Formula; Space group; Functional; Remark; Energy of mixing from PdAl2 and PdIn2 in the Fm-3m structure [meV/atom]
Pd2AlIn3; Pn-3m; TPSS; doubtful: it includes the strain energy of another functional's geometry; 52.24